{"formula": "TaMn4Pt15", "sg": "#123", "xc": "r2SCAN", "DOS at EF with SOC [per eV per atom]": 0.66, "cohesive energy with SOC [eV/atom]": 5.44}
{"formula": "IrCu3Al6", "sg": "#156", "xc": "r2SCAN", "DOS at EF with SOC [per eV per atom]": 0.16, "cohesive energy with SOC [eV/atom]": 4.40}
{"formula": "Zr3RhAu2Zn3", "sg": "#189", "xc": "r2SCAN", "DOS at EF with SOC [per eV per atom]": 0.53}
{"formula": "La4Pt2I3", "sg": "P-3m1", "xc": "r²SCAN+rVV10", "DOS at EF with SOC [per eV per atom]": 0.79}
{"formula": "ReOF3", "sg": "#136", "xc": "r²SCAN+rVV10", "DOS at EF with SOC [per eV per atom]": 0.19}
{"formula": "Ba2CaSn2", "sg": "#12", "xc": "r2SCAN", "DOS at EF with SOC [per eV per atom]": 0.09}
{"formula": "Nb2PTe2", "sg": "#166", "xc": "r²SCAN+rVV10", "DOS at EF with SOC [per eV per atom]": 0.43}
{"formula": "Y6CoTe5", "sg": "#12", "xc": "r²SCAN+rVV10", "DOS at EF with SOC [per eV per atom]": 0.21}